DFT results

MS2 gives AsPSiZn(11-20) in R3m (slab thickness = 9.7 Å) an electronic density of states near the Fermi level (within about 0.2 eV) of 0.215 states/eV per atom.
GGA-PBE gives Ge<sub>2</sub>Ni<sub>2</sub>Sr(100) in I4/mmm (slab thickness = 8.4 Å) an electronic density of states near the Fermi level (within about 0.2 eV) of 0.580 states/eV per atom.
PBE+D3(BJ) gives InGaNAs in R3m an electronic density of states near the Fermi level (within about 0.2 eV) of 0.298 states/eV per atom.
GGA-PBEsol gives Heusler Co<sub>2</sub>SnV an electronic density of states near the Fermi level (within about 0.2 eV) of 1.000 states/eV per atom, a ⟨v<sub>F</sub>⟩ of 1.612 10⁵ m/s, an electron spin polarization in an energy window around E<sub>F</sub> of 70.29 % and a maximum site-projected spin moment of 1.039 μ_B.
GGA-PBE predicts that rutile IrO<sub>2</sub>(100) (slab thickness = 11.2 Å) has an electronic density of states near the Fermi level (within about 0.2 eV) of 0.800 states/eV per atom.
vdW-DF-cx gives a free-standing 2D crystal of INTa in P3m1 (1-layer slab) an electronic density of states near the Fermi level (within about 0.2 eV) of 0.491 states/eV per atom.
DFT-LDA predicts that As<sub>2</sub>MoV in P-3m1 has an electronic density of states near the Fermi level (within about 0.2 eV) of 0.601 states/eV per atom and a ⟨v<sub>F</sub>⟩ of 3.136 10⁵ m/s.
GGA-PBEsol gives Hf<sub>2</sub>S in P6<sub>3</sub>/mmc an electronic density of states near the Fermi level (within about 0.2 eV) of 0.425 states/eV per atom.